r²SCAN predicts that FeCoPt2Ni3 (space group #10) (remark: doubtful: it includes the strain energy of another functional's geometry) has an enthalpy of mixing ΔH_mix from the R-3m end members Co2Pt2Ni3 and Fe2Pt2Ni3 of -18.64 meV atom⁻¹.